Simulation summary

r²SCAN+D4 run on HfGeTe (P4/nmm) finished: density = 9.88 g/cm³, energy above competing phases = 22 meV/atom, states at Fermi level = 0.12 per eV per atom [measured: density = 9.88 g/cm³ (tetragonal, X-ray density)]
r²SCAN+rVV10 run on osmium arsenide (OsAs4) (P2_1/c) finished: shear modulus = 86 GPa, Young's modulus = 212 GPa
r²SCAN run on ordered Li4Al3Ti3Ta0.5Nb4.5O25 (P1) finished: density = 4.15 g/cm³, energy above competing phases = 84 meV/atom, cohesive energy = 6.33 eV/atom
Boltzmann equation in PET-OMat, on a structure that the potential relaxed and DFT didn't run on EuTa2S4 (Pmm2), temperature: 300 finished: mean lattice thermal conductivity at 300 K by the Boltzmann equation in a learned potential = 11.09 W/(m K), lattice thermal conductivity in its best direction at 300 K by the Boltzmann equation in a learned potential = 18.02 W/(m K), lattice thermal conductivity in its worst direction at 300 K by the Boltzmann equation in a learned potential = 5.45 W/(m K), ratio of the best direction's lattice thermal conductivity to the worst's at 300 K by the Boltzmann equation in a learned potential = 3.31, mean lattice thermal conductivity with one isotope of each element at 300 K by the Boltzmann equation in a learned potential = 11.34 W/(m K), mean width of the phonons, as a share of their frequency, at 300 K by the Boltzmann equation in a learned potential = 0.38 %
r²SCAN run on Cs3ScSi2O6F2 (P-3m1) finished: volume = 17.0 Å³ per atom
r²SCAN run on InHfTaO6 (P42nm) finished: density = 8.49 g/cm³, energy above competing phases = 42 meV/atom, cohesive energy = 6.73 eV/atom
r²SCAN run on cobalt germanide (CoGe) (P6/mmm) finished: net moment = 0.00 μB per atom
r²SCAN run on Tb-Re-Co compound TbReCo (Cmcm), (021) face finished: work function = 3.02 eV
r²SCAN run on hafnium cobalt tin antimonide (Hf4Co4SnSb3) (P-43m) finished: bulk modulus = 150 GPa
r²SCAN+rVV10 run on HgIn2Te4 (P-42m) finished: theoretical Kane energy of the transition across the least direct gap = 8.67 eV, theoretical height of the onset of absorption above the band gap = 0.06 eV
r²SCAN run on MnBe2B2 (C2/m) finished: volume = 8.7 Å³ per atom
r²SCAN+rVV10 run on Ir-Be-Al compound IrBe4Al (F-43m) finished: volume = 9.4 Å³ per atom
r²SCAN run on Cu8Al2Si (C2/m), (112) surface finished: work function = 4.84 eV
r²SCAN+rVV10 run on Cs-Cd-Pb compound Cs6CdPb8 (Pa-3) finished: bulk modulus = 10 GPa
r²SCAN run on lutetium scandium oxide (LuScO3) (R-3), (02-21) face finished: surface energy = 1.58 J/m²
Boltzmann equation in PET-MAD, on a structure that the potential relaxed and DFT didn't run on La4O5Te (P-3m1), temperature: 300 finished: share of the lattice thermal conductivity that is tunnelling between modes at 300 K by the Boltzmann equation in a learned potential = 11.90 %, share of the heat-carrying phonons' scattering that is by four-phonon collisions at 300 K by the Boltzmann equation in a learned potential = 12.6 %, free path beyond which half of the heat is carried at 300 K by the Boltzmann equation in a learned potential = 8.4 nm, lattice thermal conductivity along a at 300 K by the Boltzmann equation in a learned potential = 2.19 W/(m K), lattice thermal conductivity along b at 300 K by the Boltzmann equation in a learned potential = 2.19 W/(m K), lattice thermal conductivity along c at 300 K by the Boltzmann equation in a learned potential = 2.12 W/(m K)